r2SCAN+rVV10 gives C5FeSe5 (C2/c) a hole mass (harmonic mean over directions) of 1.168 m_e.

BEEF-vdW predicts that CuPr2N3 (Immm) has a density of states within about 0.2 eV of the Fermi level of 1.665 states/eV per atom, a spin polarisation near the Fermi level of 91.89 % and a largest spin moment on one atom of 1.611 μB.